Calculated properties

formula  system  theory  remark  scatter (1σ) of the core-level Zn 2p binding-energy shift (over 6 sites where that is Zn) [eV]
a-InGaZnO4 (cooling rate 3 K/ps)  metal with a share of the trapped electrons at an O vacancy holding one H (charge -1; with two electrons trapped on metals)  LAK ΔSCF on r2SCAN geometries  not checked against measurements; a learned potential made the glass; most sites may ionize in a larger cell; most sites are probably less stable than at charge +1  0.23